DFT results

1. an interstitial O2 molecule in amorphous In-Zn oxide (In:Zn = 2:1), at a site beside a void where it rests at charge 0 as a triplet O2 molecule, with O bonded to no metal, and O bonded to In at 2.56 Å: r2SCAN meta-GGA (remark: a learned potential made the glass; not checked against measurements, and a related check on crystals missed; one site in one model; in a larger cell the conduction band may take its electrons) effective electron correlation energy (U) -0.40 eV
2. SiO2 on the (0001) and (000-1) surfaces of 4H-SiC, mean line of the regular Si atoms inside the amorphous SiO2 in a stack: PBEsol ΔSCF on HSE06 geometries (remark: one small model of the interface; the frozen core made Si's shifts 12% too large in test molecules; includes this model's interface dipole) Si 2p binding energy shift relative to the average inside the 4H-SiC 2.38 eV
3. shorted capacitor of polar (Pca21) Hf0.5Zr0.5O2 (001) on Ti-ended TiN(111) and under W(110), 8 cation planes thick, ordered alloy, rock-salt TiN and bcc W strained to fit the film, abrupt single-domain model, polarization counted from cubic fluorite, polarized away from the top interface, at the interface that the polarization points toward: r2SCAN+rVV10 (remark: not checked against measurements; the film became distorted at an interface; the film reconstructed here) distance between the film's outermost cation plane and the first electrode plane 2.64 angstrom, intralayer buckling of the electrode's 1st layer 0.19 angstrom, Bader charge per unit area of the electrode half nearer the interface 5.90 e/nm², mean O Bader charge (outermost O sites of the film) -1.41 e, signed distance from the film's outermost cation plane to its outermost oxygen atom (outward positive) 1.56 angstrom
4. bond scission of adsorbed SiH2I that gives SiH2* and I* on copper (111): non-spin-polarized r2SCAN+rVV10//rev-vdW-DF2 in VASP (remark: the same calculation in rev-vdW-DF2 missed its lab check; these minima needn't be the lowest) activation barrier of the forward step, referenced to the local minimum just before the saddle point -0.032 eV, barrier of the reverse reaction from the nearest minimum on the product side of the transition state 0.200 eV
5. cyclo[C(CH(CH3)2)CH(O)CHC(CH2)CHCH] adsorbed on Ru(0001): rev-vdW-DF2 shortest adsorbate-to-substrate C–Ru bond distance 2.14 angstrom, shortest adsorbate-to-substrate O–Ru bond distance 1.97 angstrom, length of the longest C-C bond within the adsorbed species 1.54 angstrom, C–O bond distance in the adsorbate 1.42 angstrom
6. P42/nmc-phase ZrO2 with 6.25% Sc cation substitution, charge-compensated by vacancies on 1.56% of O sites, plus uncompensated vacancies on another 1.56% of O sites, stress-free, one quasi-random Zr30Sc2O62 cell: HSE06 on r2SCAN+rVV10 geometries (remark: not checked against measurements) calculated electronic band gap (counting any defect levels) 2.1 eV
7. w-AlN:Lu with Lu at 8.33% of cation sites, (0001) film at +2% biaxial strain, one quasi-random Al44Lu4N48 cell, single domain: DFT-LDA (remark: not checked against measurements) piezoelectric stress coefficient e33 2.35 C/m2, piezoelectric stress coefficient e31 -0.63 C/m2, piezoelectric stress coefficient e15 -0.21 C/m2, clamped-film piezoelectric coefficient e31,f -1.68 C/m2
8. chlorine-passivated Si(100)-2×1 surface with a single Cl on every dimer atom, N atom (in C8H24N4Zr; bonded to 2 C and Zr, and to Si of the surface) of reacted Zr(NMe2)4 (split into C6H18ClN3Zr (with Cl from the slab, with no bond to the surface) and C2H6N (on Si)), coverage 0.85 per nm²: r2SCAN on r2SCAN+rVV10 geometries (remark: other products may be lower) Bader charge on N in the ground state -1.49 e, q_Bader(N) with the core hole (hole charge included) -1.31 e, adsorbate Bader electron gain in the core-hole state (overstates charge transfer) 0.24
9. amorphous In-Ga oxide (In:Ga = 3:1), O atom (bonded to 4 In; to 3 In without the defect; 3.26 Å from the defect) at an O vacancy holding one H (charge -1; as H on metal; the missing O was bonded to 3 In and 1 Ga; nearest metals Ga at 1.3 Å, In at 1.7 Å, In at 2.6 Å, In at 2.6 Å and In at 3.7 Å): r2SCAN meta-GGA (remark: not checked against measurements; a learned potential made the glass; metals trap two of the electrons, and in HSE06 such forms are almost never as stable as charge +1; without the cell's charged background, about 0.2 eV higher per unit of positive charge; with the core hole its sign may differ) initial-state ΔBE(O 1s) vs. the O mean in the defect-free film -0.15 eV, initial-state ΔBE(O 1s) vs. the same atom without the defect 0.10 eV
10. single Sn atom on suspended graphene with one C vacancy and N substituted at all 3 rim sites: HSE06+rVV10 on r2SCAN+rVV10 geometries (remark: the same calculation in r2SCAN+rVV10 missed its lab check) E_b at the lowest-energy site, relative to the free atom (positive = bound) 4.57 eV, relative energy of the permeation transition state (reference: isolated atom) 0.95 eV, energy at the global minimum site vs. adatom on the pristine sheet -4.12 eV, energy at the through-sheet saddle point with respect to an adatom on the defect-free sheet 1.41 eV
11. γ-MgAgSb, r2SCAN structure: r2SCAN + SOC + Boltzmann transport with a constant relaxation time (remark: the same calculation in r2SCAN missed its lab check on Hall coefficients for a constant mean free path; without dispersion, so weakly bound layers or chains may lie too far apart; the mean Hall coefficient's sign depends on the scattering that is assumed) ordinary low-field Hall coefficient R_H at 295 K (negative for electrons) -17.2 ×10⁻¹⁰ m³/C
12. near-interfacial V_O in an amorphous Al2O3/InGaZnO4 bilayer, both layers amorphous, 5.1 Å into the amorphous Al2O3 from interface 2, at a site bonded to 3 Al, Fermi level at the VBM of amorphous InGaZnO4, against O2 molecules: HSE06 hybrid DFT (remark: one site in one model; includes a wider rearrangement of the stack; not converged with the cell's size; a lower structure may be missing; not checked against measurements) formation energy (q = +2) -2.01 eV
13. underdense amorphous InGaZnO4 of density 5.53 g/cm³, nearest metal to an H on metal at an O vacancy holding two H (charge +2): r2SCAN meta-GGA (remark: such values missed their lab check; a learned potential made the glass; some sites include a lasting rearrangement of the glass) magnitude of the ⁷¹Ga quadrupole coupling constant C_Q, averaged over 4 sites where the metal is Ga 12.3 MHz, smallest absolute ⁷¹Ga NQCC (C_Q) across 4 sites where that atom is Ga 7.5 MHz, upper end of the range of unsigned ⁷¹Ga quadrupole couplings C_Q at 4 such gallium sites 15.5 MHz, std. dev. (1σ) of abs(C_Q) for ⁷¹Ga over 4 sites where the atom is Ga 3.4 MHz
14. amorphous 10:1:1 indium-gallium-zinc oxide, In atom (bonded to 5 O and 1 H; to 6 O without the defect; 2.13 Å from the defect) at an O vacancy holding two H (charge 0; as two H on metals; the missing O was bonded to 4 In; nearest metals In at 2.1 Å, In at 2.2 Å, In at 2.3 Å, In at 2.3 Å and In at 3.4 Å): r2SCAN meta-GGA (remark: such values missed their lab check, which had only other elements; a learned potential made the glass; the sign means little, as η is near 1) quadrupole coupling constant C_Q of ¹¹⁵In 213 MHz, η (EFG) 0.91
15. gas-phase reaction MoCpH(CO)3 → MoCpH(CO)2 + CO: a collision-limit estimate on ωB97M(2)//PBE0-D3(BJ) (remark: not checked against measurements; a ground state's spin is unsure) log10 k_∞ (s⁻¹), upper bound, 200 °C -6.0, log10 k_∞ (s⁻¹), upper bound, 300 °C -1.9, log10 k_∞ (s⁻¹), upper bound, 400 °C 1.0
16. amorphous Ga2O3 (a-Ga2O3), Ga atom (bonded to 5 O; 3.55 Å from the defect) at interstitial H (charge -1; as H on metal; nearest metals Ga at 1.5 Å, Ga at 2.3 Å, Ga at 3.0 Å, Ga at 3.4 Å and Ga at 3.5 Å): LAK on r2SCAN geometries (remark: such values missed their lab check; a learned potential made the glass; usually not the lowest form at this charge; includes a lasting rearrangement of the glass) C_Q(⁷¹Ga) 20.4 MHz